Computed values

r2SCAN+D3(BJ) predicts that monoclinic Ca$_4$ZnCdAs$_4$ (Cm) (remark: doubtful: it includes the strain energy of another functional's geometry) has a mixing energy relative to Ca$_2$CdAs$_2$ and Ca$_2$ZnAs$_2$ in the Cmc21 structure of 4.660 meV atom⁻¹.